Crystal; System; Functional; Remark; Result
CHC(C)O on the (211) surface of iridium; -; r2SCAN+rVV10//rev-vdW-DF2; the same calculation in rev-vdW-DF2 missed its lab check; formation energy taking CH₄(g), H₂O(g) and H₂(g) as reference states 3.38 eV
incorporated water (one molecule, as H2O or two hydroxyls) in low-density InGaZnO₄ glass (ρ = 5.24 g·cm⁻³); at a site beside a void where it rests at charge 0 as two hydroxyls, with O bonded to Zn at 2.04 Å, In at 2.21 Å, Zn at 2.27 Å, and O bonded to Zn at 1.98 Å, In at 2.15 Å, Fermi level at the conduction band minimum, against water vapour; DFT-r2SCAN; "a learned potential made the glass; not checked against measurements, and a related check on crystals missed; without dispersion; one site in one model"; formation energy at charge 0 -1.35 eV
(N₂)_i in amorphous In–Ga–Zn–O (In:Ga:Zn = 1:1:2); at the edge of a void, where it stays intact as N₂ at net charge 0, neither N attached to a metal, electron chemical potential at the CBM, N₂ gas reservoir; DD-PBE0; "a learned potential made the glass; not checked against measurements; without dispersion; one site in one model"; formation energy at charge 0 0.57 eV
an interstitial O2 molecule in amorphous In-Zn oxide (In:Zn = 1:5); at a site beside a void where it rests at charge 0 as a triplet O2 molecule, with O bonded to Zn at 2.35 Å, Zn at 2.46 Å, and O bonded to Zn at 2.43 Å, Fermi level at the conduction band minimum, against O2 gas; DFT-HSE06; "a learned potential made the glass; not checked against measurements, and a related check on crystals missed; without dispersion; one site in one model"; "formation energy at charge 0 2.00 eV; formation energy at charge -1 1.29 eV; formation energy at charge -2 0.69 eV"
N on O's site in amorphous Ga-Zn oxide (Ga:Zn = 1:2); at an O site originally bonded to Ga at 1.92 Å, Zn at 1.96 Å, Zn at 1.99 Å, Zn at 2.09 Å, Fermi level at the conduction band minimum, against ½N2 and ½O2; DFT-r2SCAN; "a learned potential made the glass; not checked against measurements, and a related check on crystals missed; one site in one model"; "formation energy at charge +1 5.58 eV; formation energy at charge -1 3.29 eV"
H adsorbed on the Si-terminated (112) surface of tetragonal MoSi₂ with 7.3 preadsorbed N atoms per nm²; surface cell area 1.24 nm²; RPBE//rev-vdW-DF2; "the same calculation in rev-vdW-DF2 missed its lab check on clean surfaces; the surface itself rearranges; the layer has a lower arrangement that the search missed; may include a further rebuilding of the surface"; "reaction energy of formation from gaseous H₂ -0.46 eV; ΔE_ads relative to the clean surface (positive = weaker adsorption) 0.02 eV"
zinc on the aluminum site near the interface of a-Al₂O₃ on a-InGaZnO₄; 1.6 Å into the amorphous Al2O3 from interface 1, at a site bonded to 4 O, Fermi level at the VBM of amorphous InGaZnO4, against hcp Zn and fcc Al; DFT-HSE06; "one site in one model; not converged with the cell's size; a hybrid's energy for a metal is a doubtful reference; not checked against measurements"; formation energy of the defect with charge q = -1 6.02 eV
Hf(CH3)2Cp adsorbed on Si-terminated HfSi(210) (axes b < c < a); -; rev-vdW-DF2; this method missed its lab check; formation energy relative to Hf(s), CH₄(g) and H₂(g) 4.02 eV
Ru(CH3CH)Cp(CO)2 adsorbed on Ru(0001); -; RPBE//rev-vdW-DF2; "the same calculation in rev-vdW-DF2 missed its lab check; some starts fell apart, so it may be short-lived"; formation energy relative to Ru(s), CH₄(g), H₂O(g) and H₂(g) 11.87 eV
Al(N(CH3)2)Cl adsorbed on Al-terminated θ-CuAl2(001); -; optB88-vdW//rev-vdW-DF2; the same calculation in rev-vdW-DF2 missed its lab check; reaction energy of formation from solid aluminum and the gases CH₄, NH₃, HCl and H₂ -1.52 eV
interstitial O₂ molecule in In₂O₃ (amorphous); next to a void, where at charge 0 it settles as triplet-state O₂, both O atoms lacking metal bonds, Fermi level at the bottom of the conduction band, O₂ gas as the reference state; DFT-r2SCAN; "a learned potential made the glass; not checked against measurements, and a related check on crystals missed; without dispersion; one site in one model; in a larger cell the conduction band may take its electrons"; "formation energy at charge -1 0.30 eV; formation energy at charge -2 0.67 eV"
Si(CH3)(N(C(CH3)(NCH3))(CH3)) adsorbed on Co(0001); -; rev-vdW-DF2; this method missed its lab check; formation energy referenced to gas-phase CH₄, NH₃, SiH₄ and H₂ 2.35 eV